First-principles data

trigonal La2Au3Zn6 (space group P31m)
functional: HISS
density of states within about 0.4 eV of the Fermi level: 0.477 states/eV per atom

monoclinic ordered AlAs0.4Sb0.6 (space group Cm)
functional: PBEsol
bulk modulus: 60 GPa